Calculated properties

## 2H-tungsten disulfide (#194), Sb replacing W (Sb_W)
DD-RSH-CAM results
shortest Sb–S bond length, q = -1: 2.48 Å
antimony displacement from the lattice site in the -1 charge state: 0.11 Å

## wurtzite cadmium sulphide (#186), Sb replacing Cd (Sb_Cd)
r²SCAN+rVV10 results
shortest Sb–S bond length, q = +3: 2.37 Å
antimony displacement from the lattice site in the +3 charge state: 0.02 Å